Simulation summary

Q: What does r2SCAN give for C substituting for B in Ta2CrB2 (P4/mbm) (1 in 12)?
A: The substitution energy is 1.20 eV.

Task: estimate the HSE06 result for In substituting for Ga in SrCaPdGa (C2) (1 in 7) (remark: doubtful: it includes the strain energy of another functional's geometry).
Answer: substitution energy 0.15 eV

Task: estimate the MACE-MPA-0 (machine-learned potential) result for sulfur at the oxygen position (site 1 of 3) in Ruddlesden–Popper Sr₃Ti₂O₇ (1 in 28).
Answer: substitution energy 3.81 eV

Q: What does HSE06 give for germanium at the gallium position (site 1 of 3) in Ga₃AlP₂Sb₂ (R3m, rhombohedral) (1 in 12)?
A: The substitution energy is 1.46 eV.

Q: What does PET-OMat-S+D3(BJ) (machine-learned potential) give for silicon at the tin position in MgSnF₆ (R3̄, rhombohedral) (1 in 4)?
A: The substitution energy is -2.87 eV.

Task: estimate the PBEsol result for Fe substituting for Ga (site 2 of 3) in In3Ga3AlAs7 (Cm) (1 in 9).
Answer: substitution energy 1.89 eV

Task: estimate the vdW-DF3-opt2 result for selenium at the nitrogen position in Ta₃Zn₂N (P4₁32, cubic) (1 in 4).
Answer: substitution energy 4.71 eV

Q: What does r²SCAN+rVV10 give for copper at the manganese position in MnSe (I4̄m2, tetragonal) (1 in 16)?
A: The substitution energy is 1.94 eV.

Q: What does PBEsol give for nickel at the zirconium position in Zr₃O (P6₃22, hexagonal) (1 in 18)?
A: The substitution energy is 1.43 eV.

Q: What does r2SCAN give for P substituting for C (next to 3 Mo and 3 Ti) in Ti5Mo3C2N2 (C2) (1 in 6)?
A: The substitution energy is 1.76 eV.

Q: What does MS0 give for hafnium at the zirconium position (13-fold site) in Zr₆CoSn₂ (P6̄2m, hexagonal) (1 in 18) (remark: doubtful: it includes the strain energy of another functional's geometry)?
A: The substitution energy is 0.26 eV.

Task: estimate the r²SCAN-L result for calcium at the palladium position (4-fold site) in Pd₂Si (P31m, trigonal) (1 in 18) (remark: doubtful: it includes the strain energy of another functional's geometry).
Answer: substitution energy 1.46 eV

Q: What does BLYP give for potassium at the strontium position in SrLaPd₂As₂ (P3̄m1, trigonal) (1 in 4) (remark: doubtful: it includes the strain energy of another functional's geometry)?
A: The substitution energy is 1.84 eV.

Task: estimate the SOGGA result for magnesium at the copper position in stannite Cu₂CdGeTe₄ (1 in 8).
Answer: substitution energy -0.74 eV

Q: What does HSE06 give for silver at the manganese position in HMnNiO₃ (Cmc2₁, orthorhombic) (1 in 4)?
A: The substitution energy is 5.49 eV.

Q: What does PBEsol give for Au substituting for Pt (next to 4 Ge, 3 Pd and 3 Pt) in PdPt2NiGe2 (P3m1) (1 in 12)?
A: The substitution energy is 0.88 eV.